Simulation summary

## K6OBr4 (space group R-3c)
r2SCAN+rVV10 shifted to the HSE06 gap results
static refractive index n(0): 1.62
ε_inf: 2.62
RI at 589 nm: 1.65
static electronic birefringence: 0.000
birefringence Δn at 589 nm: 0.001
Abbe number (νd): 28

## HgCu2SiTe3Se (space group Cm)
r2SCAN+rVV10 results
ΔE(VB1–VB2): 0.05 eV

## YMgRhSi2 (space group C2/m)
r²SCAN results
elastic modulus c46: -1.7 GPa

## PuScO4 (space group R-3m)
r2SCAN shifted to the HSE06 gap results
threshold energy for direct absorption of 1 per micrometer: 3.17 eV
calculated absorption onset relative to the band gap: 0.57 eV
threshold energy for direct absorption of 10 per micrometer: 3.39 eV
direct optical absorption coefficient α at λ = 589 nm: 0.00 per μm
limiting efficiency of a 0.5-micrometre-thick solar cell based on the direct absorption spectrum: 2.6 %

## C14H14Cl2CuN2O (space group P21)
r2SCAN+rVV10 results
formation enthalpy: -0.21 eV/atom

## NiZrB4 (space group Cmmm)
r²SCAN results
ε2^inter(3 eV): 12
ε2^inter(5 eV): 9.8

## RuHf6N (space group P-1)
r²SCAN results
formation enthalpy: -0.65 eV/atom

## Ag6ScCa5 (space group Cmmm)
r²SCAN results
plasma energy ħω_p: 4.76 eV
Fermi-surface rms average of vF: 5.30 ×10⁵ m/s
interconnect figure of merit ρλ: 12.4 ×10⁻¹⁶ Ω m²
min. plasma freq.: 4.30 eV
largest principal plasma frequency: 5.11 eV
product of resistivity and electron mean free path along the most favourable axis: 10.9 ×10⁻¹⁶ Ω m²

## BaSrAg2Bi2 (space group P-3m1)
r2SCAN+rVV10 results
average volume per atom: 31.0 Å3/atom

## AlZn2Ca2 (space group C2/m)
r²SCAN results
ε2^inter(0.5 eV): 79
ε2^inter(0.75 eV): 56
ε2^inter(1 eV): 33
ε2^inter(1.25 eV): 27
ε2^inter(1.5 eV): 24
ε2^inter(2 eV): 14

## V6W5Ge (space group Immm)
r²SCAN results
avg. Bader charge (V): 0.77 e
avg. Bader charge (W): -0.73 e
avg. Bader charge (Ge): -0.94 e

## Bi2Nb3Ti3 (space group R32)
r²SCAN results
formation enthalpy: -0.11 eV/atom

## In16Ni3Y4 (space group P4/mmm)
r²SCAN results
reflectance (λ = 450 nm): 63 %
reflectance (λ = 550 nm): 65 %
reflectance (λ = 633 nm): 63 %
reflectance (λ = 650 nm): 63 %

## TiPb15O17 (space group Pmm2)
r2SCAN+rVV10 shifted to the HSE06 gap results
calculated absorption onset relative to the band gap: 1.39 eV
threshold energy for direct absorption of 10 per micrometer: 3.68 eV
direct optical absorption coefficient α at λ = 589 nm: 0.00 per μm
limiting efficiency of a 0.5-micrometre-thick solar cell based on the direct absorption spectrum: 1.5 %

## NiRb3O2 (space group P4_2/mnm)
HSE06 results
calculated bandgap energy: 2.46 eV

## GaY4Te2Se (space group P2/m)
r2SCAN+rVV10 results
Te 5s orbital occupancy per atom: 1.6
centre of gravity of the occupied Te 5s states with respect to the Fermi energy: -12.45 eV
Te 5p orbital occupancy per atom: 4.5
centre of gravity of the occupied Te 5p states with respect to the Fermi energy: -4.07 eV
Se 4p orbital occupancy per atom: 4.6
centre of gravity of the occupied Se 4p states with respect to the Fermi energy: -4.87 eV